Calculated properties

bare W(110) surface, reaction MoCp2H2 → C10H11Mo* + H* (by C-H scission; MoCp2H2 = bis(cyclopentadienyl)dihydridomolybdenum) at a full inhibitor layer of acetylacetone (enol) (bound by Hacac → C5H7O2* + ½ H2; 2.7 per nm²), cell footprint 1.48 nm², gas pressure set to 10 Pa by transition-state theory on rev-vdW-DF2//r2SCAN+rVV10 (remark: not checked against measurements; the inhibitors move aside, over an unknown barrier; with estimated vibrations) -> common logarithm of the forward reaction rate coefficient (per second, from the adsorbed state) at 250 °C -11.4, log kb (base 10, backward reaction, s⁻¹) at 250 °C 7.5, log10 of the reaction probability at 250 °C -24.9